{"compound": "Zn5HgTe6", "space_group": "P3m1", "method": "DFT (PBEsol)", "stiffness matrix element C13 [GPa]": 28.77, "stiffness matrix element C33 [GPa]": 92.35, "stiffness matrix element C44 [GPa]": 18.43, "νH": 0.306, "longitudinal wave velocity of the polycrystalline aggregate [km/s]": 3.531, "polycrystalline transverse sound velocity [km/s]": 1.868}
{"compound": "RuNbVTa", "space_group": "P4mm", "method": "hybrid DFT (HSE06)", "stiffness matrix element C13 [GPa]": 155.0, "stiffness matrix element C33 [GPa]": 363.9, "stiffness matrix element C44 [GPa]": 80.90, "νH": 0.331, "longitudinal wave velocity of the polycrystalline aggregate [km/s]": 5.567, "polycrystalline transverse sound velocity [km/s]": 2.798}